{"formula": "InGa4As5", "sg": "Imm2", "case": "(100) surface, 6.2 Å film", "xc": "WC", "E_vac − E_CBM [eV]": 4.55}
{"formula": "GaS", "case": "sheet", "xc": "DFT-LDA", "E_vac − E_CBM [eV]": 4.22}
{"formula": "MgLiP", "sg": "P-62m", "case": "(10-10) surface, 11.3 Å film", "xc": "LAK", "E_vac − E_CBM [eV]": 2.80}
{"formula": "2H epsilon-GaSe", "case": "sheet, layer number N = 1", "xc": "HSE06@PBE", "E_vac − E_CBM [eV]": 3.43, "measured": "GaSe (phase not stated): electron affinity = 3.35 eV"}
{"formula": "LiF (001) surface", "case": "17.6 Å thick layer", "xc": "HSE06+D3(BJ)", "E_vac − E_CBM [eV]": 0.85, "measured": "LiF (Fm-3m): electron affinity = 1 eV (nanostructure, 15 nm nanocrystalline film on Si(001), not epitaxial, (e)"}
{"formula": "NaTaO3", "sg": "R3c", "case": "(11-20) surface, 11.0 Å film", "xc": "DFT (PBEsol)", "E_vac − E_CBM [eV]": 3.51}
{"formula": "chalcopyrite CdGeP2", "sg": "I-42d", "case": "(110) surface, 10.1 Å film", "xc": "r2SCAN meta-GGA", "E_vac − E_CBM [eV]": 4.49, "measured": "CdGeP2 (chalcopyrite, I-42d): electron affinity = 3.98 eV"}
{"formula": "rhombohedral Bi2Te3", "sg": "R-3m", "case": "sheet, 2 layers", "xc": "HSE06@PBE", "E_vac − E_CBM [eV]": 4.28, "measured": "Bi2Te3 (R-3m): electron affinity = 5.2 eV"}
{"formula": "ZrOSe (100) surface", "sg": "P4/nmm, no. 129", "case": "7.3 Å thick layer", "xc": "DFT (PBEsol)", "E_vac − E_CBM [eV]": 3.94}
{"formula": "corundum-type In2S3 (0001) surface", "case": "8.9 Å thick layer", "xc": "DFT (PBEsol)", "E_vac − E_CBM [eV]": 5.14}
{"formula": "GeSi3C3Sn (11-20) surface", "sg": "P3m1, no. 156", "case": "8.3 Å thick layer", "xc": "DFT-LDA", "E_vac − E_CBM [eV]": 4.54}
{"formula": "ZrO2", "sg": "Pca21", "case": "(100) surface, 10.5 Å film", "xc": "DFT (PBE)", "E_vac − E_CBM [eV]": 3.73, "measured": "ZrO2 (phase not stated): electron affinity = 2.07 eV"}